At the r2SCANh level, Rb4TeO5 (space group I4) shows a formation energy per atom of -1.53 eV atom⁻¹.